Computed values

α-cristobalite SiO2(101) with 4.9 single silanols per nm², band of the O-H stretch of weakly hydrogen-bonded OH bonded to Si (4 modes per cell) at the reacting site before the step O-MoOCl3* + H2O → O-MoOCl2(OH)* + HCl (earlier: MoOCl4 binds at O-H and loses Cl as HCl), 1.6 nm² cell / rev-vdW-DF2 (remark: not checked against measurements) / infrared intensity (per cell, field normal to the surface): 110 km/mol